Computed values

- amorphous InGaZnO4 with a low mass density of 5.24 g cm⁻³, O atom (bonded to 1 In, 1 Ga and 1 Zn; 3.73 Å from the defect) at interstitial H (charge +1; as a hydroxyl; nearest metals Zn at 2.5 Å, Zn at 2.6 Å, Ga at 3.3 Å, Zn at 3.4 Å and In at 3.4 Å): DFT-r2SCAN (remark: not checked against measurements; a learned potential made the glass; includes a lasting rearrangement of the glass; without the cell's charged background, about 0.2 eV higher per unit of positive charge; with the core hole its sign may differ) initial-state O 1s core-level binding energy shift relative to the O average in the defect-free film -0.60 eV, change in the atom's initial-state O 1s binding energy on introducing the defect -0.37 eV
- bare rutile SnO2(110), band of the antisymmetric Sn-O stretch of O bonded to Hf and three Sn (the lower in wavenumber of 2 such; one mode per cell) at the reacting site after the step HfCl4 → HfCl3* + Cl*, 1.3 nm² cell: r2SCAN+rVV10 (remark: the product may have lower forms) average length of the bonds undergoing the stretching vibration 2.126 Å, Cartesian harmonic force constant k coupling the two atoms along their bond 4.9 eV/Å²